DFT results

Calculations on Al3 Co1 Ni1 [R3m] (-2% biaxial strain in the (0001) plane) with EAM (force field) yield an energy relative to the unstrained structure of 12.19 meV atom⁻¹ and an average in-plane stress (tensile positive) of -7.681 GPa.

Calculations on Cd2 Sb2 Te5 [P-3m1] (+0.75% uniaxial strain along [11-20]) with PET-OMat-S+D3(BJ) (machine-learned potential) yield an energy relative to the unstrained structure of 0.246 meV atom⁻¹ and a σ (uniaxial, tension positive) of 0.360 GPa.

With MACE-MPA-0 (machine-learned potential), we obtain for Co2 In9 K1 [P6/mmm] (+1.5% biaxial strain in the (10-10) plane) an energy relative to the unstrained structure of 2.056 meV atom⁻¹ and an average in-plane stress (tensile positive) of 0.868 GPa.

With DFT (LDA), we obtain for zinc blende CdSe [F-43m] (+1% uniaxial strain along [110]) an energy relative to the unstrained structure of 0.378 meV atom⁻¹ and a σ (uniaxial, tension positive) of 0.489 GPa.

With Tersoff (force field), we obtain for 3C-SiC (+3.6% uniaxial strain along [110], other dimensions held) an energy relative to the unstrained structure of 20.76 meV atom⁻¹ and a σ (uniaxial, tension positive) of 17.85 GPa.

Calculations on Fe12Pt3Pd [I4/mmm] (-1% uniaxial strain along [001]) with MACE-MPA-0 (machine-learned potential) yield an energy relative to the unstrained structure of 0.133 meV atom⁻¹ and a σ (uniaxial, tension positive) of -0.293 GPa.

With MACE-MPA-0 (machine-learned potential), we obtain for K3 Na1 O6 Te2 [P-3] (-3.6% biaxial strain in the (0001) plane, other dimensions held) an energy relative to the unstrained structure of 13.46 meV atom⁻¹ and an average in-plane stress (tensile positive) of -3.352 GPa.

Calculations on Mg1 O5 Zn4 [R3m] (-2.25% biaxial strain in the (0001) plane, other dimensions held) with DFT-PBE yield an energy relative to the unstrained structure of 13.85 meV atom⁻¹ and an average in-plane stress (tensile positive) of -7.341 GPa.

With PET-OMat-S (machine-learned potential), we obtain for elpasolite Cs2LiYCl6 [Fm-3m] (-2.4% uniaxial strain along [001]) an energy relative to the unstrained structure of 0.750 meV atom⁻¹ and a σ (uniaxial, tension positive) of -0.344 GPa.

Calculations on PtNi5 [P2/m] (+2.25% uniaxial strain along [010], other dimensions held) with MACE-MPA-0 (machine-learned potential) yield an energy relative to the unstrained structure of 6.352 meV atom⁻¹ and a σ (uniaxial, tension positive) of 7.292 GPa.

With DFT-PBEsol, we obtain for Ge1 N2 O1 Si1 [Cm] (-2.4% biaxial strain in the (001) plane) an energy relative to the unstrained structure of 13.00 meV atom⁻¹ and an average in-plane stress (tensile positive) of -6.822 GPa.

With PET-OMAD-S (machine-learned potential), we obtain for W2C [P-31m] (+3% biaxial strain in the (0001) plane) an energy relative to the unstrained structure of 23.80 meV atom⁻¹ and an average in-plane stress (tensile positive) of 10.51 GPa.

Calculations on Al3 Bi4 Ga1 [P-43m] (-0.5% biaxial strain in the (001) plane) with DFT-PBE yield an energy relative to the unstrained structure of 0.262 meV atom⁻¹ and an average in-plane stress (tensile positive) of -0.275 GPa.

With DFT-PBE, we obtain for anatase HfO<sub>2</sub> (-3% biaxial strain in the (001) plane, other dimensions held) an energy relative to the unstrained structure of 40.23 meV atom⁻¹ and an average in-plane stress (tensile positive) of -15.90 GPa.

Calculations on an atomically thin sheet of S2 W1 (+1% uniaxial strain in its plane, at right angles to a shortest lattice vector) with DFT-r2SCAN yield an energy relative to the unstrained structure of 1.236 meV atom⁻¹ and a σ<sub>2D</sub> (uniaxial, tensile positive) of 1.439 N/m.

Calculations on an atomically thin sheet of Hf4 S3 Se1 Te4 (-1% biaxial strain in its plane) with MACE-MPA-0 (machine-learned potential) yield an energy relative to the unstrained structure of 1.624 meV atom⁻¹ and a mean in-plane stress (σ<sub>xx</sub> + σ<sub>yy</sub>)/2 (negative in compression) of -0.618 N/m.

Calculations on tetragonal SrTiO<sub>3</sub> [I4/mcm] (+2% uniaxial strain along [001], other dimensions held) with PBEsol+U yield an energy relative to the unstrained structure of 4.498 meV atom⁻¹ and a σ (uniaxial, tension positive) of 6.159 GPa.

With DFT-r2SCAN, we obtain for an atomically thin sheet of Se4 Sn1 Zr1 (-1.5% biaxial strain in its plane) an energy relative to the unstrained structure of 5.012 meV atom⁻¹ and a mean in-plane stress (σ<sub>xx</sub> + σ<sub>yy</sub>)/2 (negative in compression) of -1.214 N/m.

Calculations on an atomically thin sheet of Mo1 S2 (-1.2% biaxial strain in its plane) with GFN1-xTB (tight binding) yield an energy relative to the unstrained structure of 3.081 meV atom⁻¹ and a mean in-plane stress (σ<sub>xx</sub> + σ<sub>yy</sub>)/2 (negative in compression) of -1.352 N/m.

With DFT-r2SCAN, we obtain for Pb4HfZrSn2O12 [Amm2] (+0.5% biaxial strain in the (100) plane) (remark: doubtful: it includes the strain energy of another functional's geometry) an energy relative to the unstrained structure of 0.100 meV atom⁻¹.

Calculations on La1 Pd2 Sb2 [P4/nmm] (-0.5% biaxial strain in the (100) plane) with MACE-MPA-0 (machine-learned potential) yield an energy relative to the unstrained structure of 0.387 meV atom⁻¹ and an average in-plane stress (tensile positive) of -0.536 GPa.

With rigid-ion Morse (force field), we obtain for Ge1 O4 Zr1 [Cmmm] (+1% uniaxial strain along [100]) an energy relative to the unstrained structure of 1.205 meV atom⁻¹ and a σ (uniaxial, tension positive) of 3.472 GPa.

With GFN1-xTB (tight binding), we obtain for epsilon-Ti2N [P42/mnm] (-3% uniaxial strain along [100]) an energy relative to the unstrained structure of -88.86 meV atom⁻¹ and a σ (uniaxial, tension positive) of 4.560 GPa.

With PET-MAD-S 1.6 (machine-learned potential), we obtain for Ge1 Hf2 O8 Sn1 [Cmmm] (-0.75% biaxial strain in the (010) plane) an energy relative to the unstrained structure of 2.673 meV atom⁻¹ and an average in-plane stress (tensile positive) of -4.993 GPa.